Calculated properties

With DFT-PBEsol, we obtain for Al2GaP3 (P3m1) ((0001) in-plane biaxial strain of -2.4%) a calculated minimum direct band gap of 2.402 eV. Calculations on CaTi2O4 (Cmcm) (+0.8% uniaxial strain along [010]) with DFT-PBE yield a maximum first-shell bond length around titanium of 2.127 angstrom and a mean transverse strain ε_trans of -0.242 %. Calculations on CdAs2O6 (P-31m) ((0001) in-plane biaxial strain of +3%) with DFT-PBEsol yield a static εr of 12.6. With DFT-PBE, we obtain for Ni3FeB3 (Cc) ((001) in-plane biaxial strain of -1.6%) an electronic density of states near the Fermi level (within about 0.4 eV) of 0.567 states/eV per atom, a spin polarization near the Fermi level of -18.59 %, a max. atomic spin moment ms of 1.173 μ_B, a strain energy per atom of 6.301 meV/atom and an average in-plane stress (tensile positive) of -7.463 GPa.